{"compound": "Ca2SbI", "space_group": "P3m1", "method": "GGA-PBEsol", "formation energy [eV/atom]": -1.30}
{"compound": "ZrAgGa", "space_group": "P-62m", "method": "N12", "formation energy [eV/atom]": -0.28}
{"compound": "rhodium silver germanide (Rh2AgGe)", "space_group": "Fm-3m", "method": "vdW-DF3-opt2", "formation energy [eV/atom]": -0.14}
{"compound": "TaCoNiAl intermetallic", "space_group": "F-43m", "method": "BLYP", "formation energy [eV/atom]": -0.45}
{"compound": "lead cobalt sulfide (PbCoS2)", "space_group": "P4/nmm", "method": "r2SCAN meta-GGA", "formation energy [eV/atom]": -0.44}
{"compound": "TiZrBi intermetallic", "space_group": "P4/nmm", "method": "PET-OMat-S (machine-learned potential)", "formation energy [eV/atom]": -0.14}
{"compound": "Cu2Cr3TaS8", "space_group": "R-3m", "method": "GGA-PBEsol", "remark": "not the ground state", "formation energy [eV/atom]": -0.75}
{"compound": "TaIrCoZn", "space_group": "F-43m", "method": "PET-OMat-S (machine-learned potential)", "formation energy [eV/atom]": -0.38}
{"compound": "barium tantalum sulfide (BaTa2S6)", "space_group": "C2/m", "method": "r2SCAN meta-GGA", "formation energy [eV/atom]": -1.34}
{"compound": "SnWSSe3", "space_group": "Pm", "method": "LAK", "remark": "doubtful: it includes the strain energy of another functional's geometry", "formation energy [eV/atom]": -0.28}
{"compound": "ZrRuZn5 intermetallic", "space_group": "P4/mmm", "method": "PET-OMat-S (machine-learned potential)", "formation energy [eV/atom]": -0.13}
{"compound": "Mn5In intermetallic", "space_group": "Cmmm", "method": "GGA-PBEsol", "formation energy [eV/atom]": 0.14}
{"compound": "zirconium tantalum tin selenide (ZrTa2SnSe8)", "space_group": "P2/m", "method": "SevenNet-l3i5 (machine-learned potential)", "remark": "doubtful: it includes the strain energy of another functional's geometry", "formation energy [eV/atom]": -0.79}
{"compound": "ordered HgSe0.5Te0.5", "space_group": "I-42m", "method": "TM", "remark": "doubtful: it includes the strain energy of another functional's geometry", "formation energy [eV/atom]": -0.09}
{"compound": "SrPtPb intermetallic", "space_group": "P6_3/mmc", "method": "MACE-MPA-0 (machine-learned potential)", "formation energy [eV/atom]": -0.60}
{"compound": "potassium sodium lead chloride (KNa2Pb2Cl8)", "space_group": "P-1", "method": "AM05", "remark": "doubtful: it includes the strain energy of another functional's geometry", "formation energy [eV/atom]": -1.42}
{"compound": "Mg4Pt2PdZn intermetallic", "space_group": "R-3m", "method": "PET-OMat-S (machine-learned potential)", "formation energy [eV/atom]": -0.67}
{"compound": "Np2Rh2Sn intermetallic", "space_group": "P4/mbm", "method": "optPBE-vdW", "formation energy [eV/atom]": -0.41}
{"compound": "CSe2 (carbon diselenide)", "space_group": "P6_3/mmc", "method": "rVV10", "formation energy [eV/atom]": 1.57}
{"compound": "yttrium zirconium sulfide (Y2Zr2S7)", "space_group": "Fd-3m", "method": "r2SCAN meta-GGA", "formation energy [eV/atom]": -1.92}
{"compound": "gold indium bismuth selenide (AuIn2BiSe2)", "space_group": "I-4m2", "method": "GGA-PBEsol", "formation energy [eV/atom]": -0.10}
{"compound": "ordered Sn0.5Ge0.5O2", "space_group": "I-4m2", "method": "HSE06 hybrid DFT", "formation energy [eV/atom]": -1.57}
{"compound": "TiTa3Nb2Ru6 intermetallic", "space_group": "P4mm", "method": "HSE06 hybrid DFT", "formation energy [eV/atom]": -0.54}
{"compound": "RePtSe2Te2", "space_group": "P-3m1", "method": "rVV10", "formation energy [eV/atom]": 0.00}
{"compound": "ZnZrO3 (zinc zirconate)", "space_group": "R3c", "method": "r2SCAN meta-GGA", "formation energy [eV/atom]": -2.86}
{"compound": "copper antimonide (Cu7Sb)", "space_group": "Fm-3m", "method": "GGA-PBEsol", "formation energy [eV/atom]": 0.07}
{"compound": "zirconium molybdenum nitride (Zr4MoN4)", "space_group": "I4/m", "method": "PET-OMAD-S (machine-learned potential)", "formation energy [eV/atom]": -1.63}
{"compound": "Bi7PS12", "space_group": "Pm", "method": "r2SCAN+D3(BJ)", "formation energy [eV/atom]": -0.43}
{"compound": "Ge9C7", "space_group": "P3m1", "method": "TM", "remark": "doubtful: it includes the strain energy of another functional's geometry", "formation energy [eV/atom]": 0.68}
{"compound": "bismuth ruthenium titanium oxide (Bi3RuTi2O9)", "space_group": "C2/m", "method": "r2SCAN meta-GGA", "formation energy [eV/atom]": -1.80}
{"compound": "LiNCO", "space_group": "Cmcm", "method": "DFT-LDA", "remark": "doubtful: it includes the strain energy of another functional's geometry", "formation energy [eV/atom]": -1.12}
{"compound": "Co2PdGeSi2", "space_group": "P4/mmm", "method": "r2SCAN meta-GGA", "formation energy [eV/atom]": -0.11}